First-principles data

According to r2SCAN, bismuth titanate (Bi$_{4}$Ti$_{3}$O$_{12}$) (space group #12) has a band gap pressure coefficient of 26.0 meV/GPa, a theoretical volume deformation potential of the band gap a$_{V}$ of -2.08 eV, a theoretical direct-gap volume deformation potential a$_{V}$ of -2.38 eV and a bulk modulus under hydrostatic loading of 79.9 GPa.

At the r2SCAN level, Au$_{8}$Pd$_{2}$Sc (space group #12) shows a Sc 3d contribution to N(E$_{F}$) in states per eV per Sc atom of 0.76, a Pd 4d contribution to N(E$_{F}$) in states per eV per Pd atom of 0.47 and an Au 5d contribution to N(E$_{F}$) in states per eV per Au atom of 0.097.

At the r2SCAN+rVV10 level, YCl3·6H2O (space group P2/c) shows a single-crystal elastic constant C46 of 0.8 GPa.

At the r2SCAN level, CuPd$_{12}$La$_{4}$ (space group #229) shows an atomic volume of 18.5 Å³/atom.

According to r2SCAN, Pb$_{3}$CuY$_{5}$ (space group #193) has a Re(ε) at 633 nm of 2.6 and an absorptive part ε$_{2}$ of the complex permittivity for 633 nm light of 17.

According to r2SCAN, ZnCsH$_{3}$ (space group #14) has a NN Zn–H separation of 1.60 Å and a NN Cs–H separation of 3.10 Å.

At the r2SCAN level, MoCeN$_{3}$ (space group #62) shows a CIELAB lightness of 72, a CIELAB a* of 0.00, a b* of 1 and a chroma C* of 1.

At the r2SCAN level, Rh$_{3}$NiY$_{2}$Ge$_{4}$ (space group #115) shows a formation energy from the elements of -0.82 eV atom⁻¹.

According to r2SCAN, Ga$_{2}$ZnIr (space group #63) (remark: metallic, and in good metals electrons carry most of the heat) has a bulk-to-shear modulus ratio of 2.40, a v$_{l}$ of 4.41 km s⁻¹, a transverse wave speed c$_{T}$ of 2.28 km s⁻¹, an average acoustic velocity of 2.56 km s⁻¹, a Debye temp. of 308 K and a minimum lattice thermal conductivity κ$_{min}$ of 0.82 W/m-K.

At the r2SCAN+rVV10 level, CH$_{6}$Br$_{3}$CaN$_{3}$ (space group #62) shows a convex hull distance ΔE$_{hull}$ of 24 meV/atom, an energy of cohesion of 3.87 eV atom⁻¹ and a ρ$_{calc}$ of 2.36 g/cm3.

At the r2SCAN level, PdRhNi$_{6}$ (space group #123) shows an electric field gradient V$_{zz}$ at Rh of -0.61 ×10²¹ V/m², an electric field gradient asymmetry η at the rhodium nucleus of 0.00, an electric field gradient V$_{zz}$ at Pd of -0.35 ×10²¹ V/m², an electric field gradient asymmetry η at the palladium nucleus of 0.00, a modulus of the palladium nuclear quadrupole coupling e²Qq/h of 5.53 MHz and a Pd NQR frequency ν$_{NQR}$ (highest line) of 1.66 MHz.

At the r2SCAN+rVV10 level, NpLi$_{8}$Te$_{6}$ (space group #148) shows an electron DOS effective mass of 8.4 m0, a conduction band effective density of states N$_{c}$ at 300 K of 6.1e+20 per cm³, an energy distance to the next-lowest conduction band with the same spin orientation of 0.00 eV, a hole mass of 2.9 m0, a hole DOS mass m$_{dh}$ of 4.9 m0 and a 300 K effective density of valence-band states N$_{V}$ of 2.7e+20 per cm³.

At the r2SCAN level, Ca8Pd5Au (space group I-4) shows an occupation n_4d per Pd atom of 9.7, a centroid of the occupied Pd 4d PDOS (E$_{F}$ = 0) of -2.86 eV, an occupation n_5d per Au atom of 9.9 and a centroid of the occupied Au 5d PDOS (E$_{F}$ = 0) of -4.94 eV.

According to r2SCAN, Sc2HfS5 (space group Cmcm) has an atomic volume of 23.7 Å³/atom.

According to r2SCAN, NiSr$_{2}$Si$_{2}$ (space group #12) has a mean imaginary dielectric constant ε₂ due to interband transitions at wavelengths of 800 to 2500 nm of 15.

According to r2SCAN+U+rVV10, NaTi2Cl7 (space group P21/m) has a modulus of the titanium nuclear quadrupole coupling e²Qq/h of 35.2 MHz and a Ti NQR frequency ν$_{NQR}$ (highest line) of 7.54 MHz.

According to r2SCAN, La$_{2}$LiFrO$_{4}$ (space group #63) has an electric field gradient V$_{zz}$ at Fr of 22.5 ×10²¹ V/m², an electric field gradient asymmetry η at the francium nucleus of 0.45, an electric field gradient V$_{zz}$ at Li of 0.22 ×10²¹ V/m², an electric field gradient asymmetry η at the lithium nucleus of 0.20, a modulus of the lithium nuclear quadrupole coupling e²Qq/h of 0.210 MHz and a Li NQR frequency ν$_{NQR}$ (highest line) of 0.106 MHz.

At the r2SCAN level, Mo$_{2}$ScNaO$_{8}$ (space group #164) shows an ab-plane hole mass of 2.7 m0 and a c-axis hole effective mass of 18 m0.

At the r2SCAN + SOC level, K3InF6 (space group Pn-3) shows a spin-splitting energy ΔE (VB) of 0.00 meV, a valence-band linear Rashba/Dresselhaus spin-splitting coefficient of 0.00 eV Å, a spin-orbit-induced spin splitting in the conduction band of 0.00 meV and a spin-splitting coefficient α$_{CB}$ of 0.00 eV Å.

According to r2SCAN+rVV10, C12H16Cl2N2Si (space group P-1) has an energy separation between the two highest valence bands of 0.01 eV.

At the r2SCAN level, Cr$_{2}$SrP$_{2}$ (space group #139) shows an average Bader volume per Sr atom of 18.7 Å3, an average Bader volume per Cr atom of 12.3 Å3 and an average Bader volume per P atom of 25.5 Å3.

At the r2SCAN level, SnZnAg$_{2}$Sr (space group #44) shows a CIELAB lightness of 86, a CIELAB a* of -5, a b* of 4 and a chroma C* of 6.

According to r2SCAN+rVV10, RbPuTeCl2 (space group Cmcm) has a Pu-site μ$_{spin}$ magnitude (incl. SOC) of 4.47 μ_B and a net spin moment with SOC of 4.84 μB per formula unit.

At the r2SCAN level, Ni$_{2}$SrP (space group #166) shows a NN Ni–P separation of 2.30 Å and a NN Sr–Ni separation of 2.99 Å.